Calculations on the reaction O-H* + Hf(MeCp)2Me(OMe) → O-Hf(MeCp)2Me* + MeOH (Hf(MeCp)2Me(OMe) = methoxo(methyl)bis(methylcyclopentadienyl)hafnium) at a full inhibitor layer of butylphosphonic acid (bound by BuPO3H2 + OH* → PC4H10O3* + H2O; 3.4 per nm²) on amorphous SiO2 with 4.1 OH per nm² (1.45 nm² cell) with HSE06-D3(BJ)//r2SCAN+rVV10 (remark: not checked against measurements; a higher saddle may lie on the way; a spectator ligand has slipped on or left its metal; an unconfirmed saddle; one patch of a glass that a learned potential made; the slab has a lower form) yield a saddle-point energy relative to the isolated reactants of 2.40 eV, a barrier height measured from the adsorbed state of 3.45 eV and a ΔE‡ shift of the TS level by the inhibitor (inhibited − uninhibited, best site on each) of 3.35 eV.